Computed values

| Crystal | Symmetry | Case | Functional | Remark | Result |
|---|---|---|---|---|---|
| N6Ta3Zr | No. 11 | (10-2) surface plane | DFT (r2SCAN) | - | electron work function 3.65 eV |
| Al35EuN35O | No. 156 | - | PBE0 | the magnetic order is undecided | maximum local moment m_max 6.52 Bohr magnetons; saturation magnetic polarisation Js 0.11 T |
| Ca3O4Zn | No. 186 | - | hybrid DFT (HSE06) | - | calculated band gap 3.47 eV |
| CInTa2 | No. 194 | - | DFT (r2SCAN) | - | D_calc 13.07 g/cm³; formation energy with respect to competing phases 59 meV per atom; E_coh 6.95 eV per atom; electronic density of states at the Fermi level N(EF) 0.40 per eV per atom |
| Mn9Pt2B8 | Immm | (010) surface | learned potential, on a structure that it relaxed and DFT didn't | - | ΔE_O* (MLFF energy and relaxation, not DFT-relaxed) -0.61 eV; OH adsorption energy E_ads by machine-learned force field (MLFF-optimised geometry, not re-optimised with DFT) -0.49 eV; machine-learning force field (MLFF) ΔE_ads(O) − ΔE_ads(OH) after MLFF relaxation with no DFT refinement -0.11 eV |
| H2Mn2Ni13O32Zn15 | No. 8 | - | r2SCAN+U | - | formation energy from the elements -1.43 eV per atom |
| Rb3BiSe3 | P213 | - | r2SCAN+rVV10 | - | net magnetization 0.00 μB per atom |
| CsLi3Ba4Sb3 | P-6m2 | - | r2SCAN+rVV10 | - | formation energy from the elements -0.90 eV per atom |
| BaPt2Au3 | P6/mmm | neutral Pt vacancy, Pt-rich | DFT (r2SCAN) | - | ΔEf 0.26 eV |
| K3O4P | No. 62 | - | DFT (r2SCAN) | - | calculated band gap 4.76 eV |
| Ba3PtS4Se2Zr | No. 9 | - | HSEsol | - | volume 26.4 Å³ per atom |
| As5CaLa3NaPt5 | No. 9 | - | DFT (r2SCAN) | - | G-modulus 35 GPa; Young's modulus E 93 GPa |
| CoRu3 | No. 194 | - | DFT (r2SCAN) | - | maximum local moment m_max 1.35 Bohr magnetons; saturation magnetic polarisation Js 0.00 T; modulus of the electron spin polarization P(EF) 0.00 %; energy by which FM order is favored over the best competing order -36 meV per magnetic atom |
| SSeTi | No. 74 | - | DFT (r2SCAN) | - | D_calc 4.16 g/cm³; formation energy with respect to competing phases 25 meV per atom; E_coh 4.77 eV per atom; electronic density of states at the Fermi level N(EF) 0.04 per eV per atom |
| B2O3-II | - | - | G0W0@r2SCAN | - | calculated smallest direct gap from G0W0 with spin-orbit coupling 12.36 eV; calculated ΔEg (direct minus fundamental, SOC-corrected G0W0) 0.27 eV |
| HfInIrRu | No. 186 | (10-13) surface plane | DFT (r2SCAN) | - | specific surface energy 1.54 J/m² |
| O7Ti2V2 | No. 12 | - | r2SCAN+U | - | formation energy from the elements -2.86 eV per atom |
| Co3Mg13O16 | No. 221 | - | hybrid DFT (HSE06) | - | calculated band gap 4.32 eV |
| As7Cu3NaO32SSr8 | No. 1 | - | r2SCAN+U | - | formation energy from the elements -2.19 eV per atom |
| AsLaORh | No. 129 | - | DFT (r2SCAN) | the magnetic order is undecided | net magnetization 0.07 μB per atom |
| HfPb2Pd4Pt | No. 139 | - | DFT (r2SCAN) | - | G-modulus 20 GPa; Young's modulus E 55 GPa |
| CoNiSi | No. 62 | (210) surface plane | RPBE | on (210), nearest to Co and Si | RPBE activation energy for CO dissociation from the gas phase 0.65 eV; RPBE activation energy for CO* dissociation 2.54 eV; RPBE energy of the CO dissociation transition state relative to the gas-phase molecule and clean surface 0.65 eV; RPBE dissociative adsorption energy of CO (adjacent fragments) -0.45 eV |
| Ge10In6Ni10Pb | No. 38 | (010) surface plane | RPBE | relaxed again to a volume 9% larger than its try's | C adsorption energy (RPBE) 4.02 eV; RPBE Ead(CH3) 1.16 eV; difference in adsorption energy (C minus CH3) calculated with the RPBE functional 2.86 eV |
| B2Re | No. 166 | (11-20) surface plane | DFT (r2SCAN) | - | specific surface energy 3.20 J/m² |